Computed values

DFT-r2SCAN predicts that the (001) surface plane of Be2SnSiP4 in I-4 has a surface energy of 1.22 J/m².